Simulation summary

With hybrid DFT (HSE06), we obtain for an O atom (bonded to 1 Si at 1.65 Å and 2 Al at 1.89 to 1.93 Å; 0.8 Å into the amorphous SiO2 from the interface) in a stack of amorphous SiO2 capped with amorphous Al2O3 (remark: one small model of the interface) an O IAO charge (ground state) of -0.89 e.
Calculations on an O atom (bonded to 2 Si at 1.61 to 1.69 Å with an angle of 133°; 1.6 Å from the defect's centre; at the Si/SiO2 interface at the channel's upper face) at a Si dangling bond (backed by two Si and one O) (charge +1; 0.9 Å into the Si from the Si/SiO2 interface at the channel's upper face) in a stack of HfO2/nitrided SiO2 bilayer on a (001)-oriented silicon substrate with hybrid DFT (HSE06) (remark: one small model of the interface) yield an O IAO charge (ground state) of -0.85 e.
Calculations on an O atom (bonded to 2 Si at 1.63 to 1.68 Å with an angle of 121°; 3.3 Å from the defect's centre; 0.5 Å into the Si from the interface) at a Si dangling bond (backed by three Si, a model of the Pb1 centre) (charge 0; spin moment 1 μB; 1.1 Å into the Si from the interface) in a stack of SiO2 on Si(001) under 1.5% biaxial tension with hybrid DFT (HSE06) (remark: one small model of the interface) yield an O IAO charge (ground state) of -0.89 e.
Calculations on an O atom (bonded to 2 Si at 1.64 to 1.67 Å with an angle of 119°; 0.3 Å from the defect's centre; 1.3 Å into the amorphous Si4O5N2 from the interface) at an N vacancy (charge +1; 1.0 Å into the amorphous Si4O5N2 from the interface) in a stack of Si4O5N2-on-silicon system with (001) substrate orientation with hybrid DFT (HSE06) (remark: one small model of the interface; atoms move off their sites) yield an O IAO charge (ground state) of -0.90 e.